{"formula": "hafnium tritelluride", "sg": "P21/m", "case": "sodium replacing hafnium, 1 in 8", "xc": "optB88-vdW", "remark": "doubtful: it includes the strain energy of another functional's geometry", "substitution energy E_sub [eV]": 2.28}
{"formula": "Ti3MoIr", "sg": "Cmcm", "case": "(001)-oriented surface, 8.8 Å film", "xc": "DFT-r2SCAN", "γ_surf [J/m2]": 2.34}
{"formula": "Cu2MoBr6", "sg": "R-3", "case": "freestanding sheet, 1 layer", "xc": "r2SCAN+D3(BJ)", "mean NN distance [angstrom]": 2.369, "z_max − z_min of the atomic positions [angstrom]": 3.061, "a [angstrom]": 6.586}
{"formula": "CaZnPH", "sg": "R-3m", "case": "(11-20) surface, 6.0 Å film", "xc": "DFT-HSE06", "CBM depth below vacuum [eV]": 2.84}
{"formula": "Nb4WGe3", "sg": "I4/mcm", "case": "(100)-oriented surface, 10.0 Å film", "xc": "DFT-PBEsol", "average DOS within approximately ±0.2 eV of the Fermi level [states/eV per atom]": 0.740}
{"formula": "MgNiP2O7", "sg": "C2", "case": "sulfur replacing oxygen (site 1 of 4), 1 in 21", "xc": "DFT-PBEsol", "substitution energy E_sub [eV]": 4.47}
{"formula": "V2NiCu", "sg": "P4/mmm", "case": "(110) surface, 5.3 Å film", "xc": "r2SCAN+rVV10", "γ_surf [J/m2]": 2.87}
{"formula": "BaZn2Ga5", "sg": "Immm", "xc": "DFT-PBEsol", "formation enthalpy [eV per atom]": -0.25}
{"formula": "ZnInAlTe4", "sg": "I-4", "case": "hafnium replacing indium, 1 in 5", "xc": "PET-OMat-S (machine-learned potential)", "substitution energy E_sub [eV]": 0.07}
{"formula": "Sc4Pd2AgIn", "sg": "R-3m", "case": "(10-10)-oriented surface, 5.5 Å film", "xc": "DFT-PBEsol", "WF [eV]": 3.52}
{"formula": "Mn", "sg": "I-43m", "case": "Cd substituting for Mn (site 3 of 4), 1 in 29", "xc": "OFR2", "remark": "doubtful: it includes the strain energy of another functional's geometry", "substitution energy E_sub [eV]": 2.77}
{"formula": "ordered Sn0.1Ge0.9", "sg": "Imm2", "case": "neutral oxygen interstitial defect, 30-atom cell, Ge-rich", "xc": "SevenNet-0 (machine-learned potential)", "E_f [eV]": -1.60}
{"formula": "MgLa2ZrO6", "sg": "P21/c", "case": "(010) surface, 8.6 Å film", "xc": "WC", "CBM depth below vacuum [eV]": 1.78}
{"formula": "CsCaHF2", "sg": "P4/mmm", "xc": "DFT-r2SCAN", "volume [Å³ per atom]": 18.7}
{"formula": "FeAlO4", "sg": "I41md", "case": "(100) surface, 9.3 Å film", "xc": "DFT-PBEsol", "remark": "not the ground state", "WF [eV]": 7.32}
{"formula": "SnGe6Si", "sg": "R3", "xc": "GFN1-xTB (tight binding)", "average DOS within approximately ±0.4 eV of the Fermi level [states/eV per atom]": 0.311}
{"formula": "Sr2IrN2", "sg": "I4/mmm", "case": "neutral vacant strontium site, 25-atom cell", "xc": "vdW-DF2", "average DOS within approximately ±0.4 eV of the Fermi level [states/eV per atom]": 0.546}
{"formula": "In3Te", "sg": "Pnma", "case": "(001)-oriented surface, 12.9 Å film", "xc": "BEEF-vdW", "WF [eV]": 4.06}
{"formula": "TeSePtS6", "sg": "Cm", "xc": "rev-vdW-DF2", "remark": "doubtful: it relaxed to a cell whose proportions differ from the given one's by over 8%", "formation enthalpy [eV per atom]": -0.11}
{"formula": "Y4O2I3Br", "sg": "Cm", "xc": "rev-vdW-DF2", "average DOS within approximately ±0.4 eV of the Fermi level [states/eV per atom]": 0.530, "ΔH_mix relative to Y2OBr2 (C2/m) and Y2OI2 (C2/m) [meV per atom]": 2.887}
{"formula": "Ti5MnPt6", "sg": "Immm", "case": "(001)-oriented surface, 5.9 Å film", "xc": "r2SCAN+rVV10", "remark": "doubtful", "WF [eV]": 4.54}
{"formula": "Ti3Co2Pd2As4", "sg": "Pm", "case": "gold replacing palladium (10-fold site), 1 in 6", "xc": "DFT (LDA)", "average DOS within approximately ±0.4 eV of the Fermi level [states/eV per atom]": 0.660}
{"formula": "MgCu2SiS4", "sg": "Pmn21", "case": "Te substituting for Mg, 1 in 4", "xc": "DFT-r2SCAN", "substitution energy E_sub [eV]": 4.99}
{"formula": "Pd5CuGa6", "sg": "Cmmm", "case": "(010) surface, 19.5 Å film", "xc": "r2SCAN+D3(BJ)", "average DOS within approximately ±0.2 eV of the Fermi level [states/eV per atom]": 0.307}